With EV93, we obtain for rhombohedral Cu3K2CsAs2 (space group R-3m) (external pressure of 2 GPa) a theoretical minimum direct band gap of 1.040 eV.

With AM05, we obtain for rhombohedral Sc2MgGeO6 (space group R3) a theoretical minimum direct band gap of 4.349 eV.